{"formula": "InGaZnO4 quenched into the amorphous state at 270 K ps⁻¹", "case": "Ga atom (bonded to 5 O; 3.08 Å from the defect) at interstitial H (charge -1; as H on metal; nearest metals Ga at 1.6 Å, Zn at 2.5 Å, Zn at 2.8 Å, Ga at 3.1 Å and Ga at 3.2 Å)", "xc": "HSE06 on r²SCAN geometries", "remark": "such values missed their lab check; a learned potential made the glass; usually not the lowest form at this charge", "⁷¹Ga QCC (C_Q) [MHz]": -9.6}
{"formula": "C_Si + H near the 4H-SiC/SiO2 interface (polar faces)", "case": "distance from interface 1 5.8 Å, within 4H-SiC, (0001) Si-face in contact with SiO2", "xc": "r²SCAN", "remark": "one site in one model; the passivant doesn't stay bonded at the defect; not checked against measurements", "energy required to remove the H atom to a free neutral atom at fixed defect charge +1 [eV]": 3.52, "energy required to remove the H atom to a free neutral atom at fixed defect charge 0 [eV]": 2.04, "hydrogen binding energy referenced to the isolated atom (εF = E_VBM of 4H-SiC, positive if favorable) [eV]": 3.16, "H binding energy relative to the gas-phase atom (positive when bound, EF midway between the VBM and CBM of 4H-SiC) [eV]": 2.04}
{"formula": "bare Ru(0001) surface", "case": "bis(ethylcyclopentadienyl)ruthenium adsorbed on a full inhibitor layer of butylamine (bound by BuNH2 → C4H10N* + ½ H2; 2.5 per nm²), less one molecule per cell,, supercell area of 1.57 nm²", "xc": "transition-state theory on optB88-vdW//r²SCAN+rVV10", "remark": "not checked against measurements; with estimated vibrations", "kB T² d ln k_des/dT for molecular desorption at 250 °C [eV]": 1.47, "log10 of the molecular desorption rate constant in s⁻¹ at 150 °C": 1.0, "log10 of the molecular desorption rate constant in s⁻¹ at 250 °C": 4.3, "log10 of the molecular desorption rate constant in s⁻¹ at 350 °C": 6.6}
{"formula": "gas-phase abstraction from TaF5 by SiH3 to form TaF4 and SiH3F", "xc": "ωB97M-V//ωB97X-D3(BJ)", "remark": "this method missed its lab check on activation energies; strong spin-orbit coupling is left out", "enthalpic barrier at 298 K from infinitely separated reactants along the doublet reaction path [kJ/mol]": 5.8}
{"formula": "diamond cubic silicon", "case": "Cu-Zn pair (Cu_i–Zn_Si), charge 0, spin 1/2, about Cs symmetry, nucleus: Cu with 1 Zn at 2.32 Å and 7 Si at 2.52 to 2.89 Å, part of the defect, 2.53 Å from the atom with the most spin", "xc": "DD-PBE0 on HSE06 geometries", "local spin population from Voronoi analysis [electrons]": 0.055}
{"formula": "α-germanium", "case": "Cu on a lattice site (Cu_Ge), net charge -3 e", "xc": "r²SCAN", "remark": "sensitive to a small gap between the defect's levels", "force constant k of the Cu–Ge stretch (4 nearest Ge atoms) [eV/Å²]": 6.7}
{"formula": "beta-silicon nitride", "case": "vacancy-Si pair (Va_N–Si_N), 3-fold Si-coordinated N site (mean distance 1.74 Å) and 3-fold Si-coordinated N site (mean distance 1.74 Å), total magnetic moment 1 μB for q = -1 and 0 μB for q = -2", "xc": "r²SCAN", "remark": "one charge is never the lowest (negative U); this method missed its lab check", "ε(2-/-) − Ev [eV]": 3.05, "Ec − ε(2-/-) [eV]": 1.94}
{"formula": "amorphous InZnO_x (In/Zn = 1/1)", "case": "O atom (bonded to 3 In and 1 Zn; to 4 In and 1 Zn without the defect; 3.10 Å from the defect) at an O vacancy (charge +2; the missing O was bonded to 4 In; nearest metals In at 1.8 Å, In at 2.3 Å, In at 2.7 Å, In at 2.7 Å and In at 3.4 Å)", "xc": "r²SCAN", "remark": "such values missed their lab check; a learned potential made the glass; the structure isn't a minimum in HSE06; includes a lasting rearrangement of the glass", "¹⁷O quadrupole coupling constant (C_Q) [MHz]": 5.21, "electric field gradient asymmetry parameter": 0.48}